Simulation summary

compound	symmetry	system	theory	remark	result
Cu	Fm-3m	cleavage through a sheet of interstitial H in the (111) plane, 18.09 H per nm² or 1 per primitive cell of the plane, neutral cell, cut between atomic planes 2.06 Å apart	PBEsol on rescaled r2SCAN geometries	not checked against measurements	change in the rigid work of separation per H atom (from the pure crystal's) -0.34 eV; peak traction (in rigid separation, estimated at r2SCAN's peak opening) 18.0 GPa; relative change in the peak traction (from the pure crystal's, estimated at r2SCAN's peak opening) -24.1 %
first intermediate in the aqueous cleavage of the Si-Si bond of SiH2(OH)-SiF3 (a cluster model of silicon) by water	-	3 further explicit waters, in pure water, associative path; at this point: adduct	ωB97M-V/SMD//B3LYP-D4	-	Si-Si Wiberg bond order (bond to the leaving group) 0.80; intrinsic atomic orbital charge on the central Si 0.91 e; intrinsic atomic orbital charge on the leaving Si 1.54 e
4H-SiC	-	P dopant on a C site (P_C), 4H polytype, quasicubic carbon site, +1 charge state, defect density 1 × 10²⁰ cm⁻³, without phonon-electron scattering	r2SCAN + T-matrix and Boltzmann transport	this method missed its lab check on dopants that give free carriers; the defect's scattering is probably a little low	lattice thermal conductivity at 300 K (perpendicular to c) 304 W/(m K); lattice thermal conductivity at 300 K (along c) 266 W/(m K)
cubic Ga2RuLi	#225	(111) single crystal, in-plane transport perpendicular to [10-1], fully diffuse surface scattering (p = 0)	r2SCAN + a Boltzmann size-effect model	not checked against measurements; its bulk resistivity comes from a calculation that missed its lab check	square-wire resistivity at 295 K (5 nm wide) 39.7 μΩ cm; square-wire resistivity at 295 K (10 nm wide) 31.1 μΩ cm; square-wire resistivity at 295 K (20 nm wide) 27.0 μΩ cm
V_O in amorphous In-Ga-Zn-O (In:Ga:Zn = 5:1:3 at. ratio)	-	168-atom supercell, sample 3, EF at the CBM, referenced to ½O2	HISS	a learned potential made the glass; not checked against measurements	formation energy at the most stable site (charge +2) 2.41 eV; formation energy at the most stable site (charge 0) 3.01 eV
a 4-atom Sn cluster on α-cristobalite SiO2(101) with 4.9 single silanols per nm²	-	unreacted with the surface	r2SCAN+rVV10	this method missed its lab check	energy of the heaped or upright form less the flat-lying form 0.07 eV
an isolated pair of neutral Sc and Hg atoms	-	lowest electronic state found, relative to the separate atoms	scalar-relativistic LDA	not checked against measurements	interaction energy (1.3 Å apart) 47.78 eV; interaction energy (1.4 Å apart) 32.28 eV; interaction energy (1.5 Å apart) 21.85 eV; interaction energy (1.6 Å apart) 14.71 eV; interaction energy (1.8 Å apart) 6.485 eV; interaction energy (2 Å apart) 2.576 eV
alpha-Al2O3	#167	C dopant on an O site (C_O), charge -2, atom: C with 5 Al at 1.88 to 2.00 Å, part of the defect	HSE06 ΔSCF on r2SCAN geometries	such values missed their lab check	core-level C 1s binding-energy shift (relative to C on Al's site at charge +1) -13.14 eV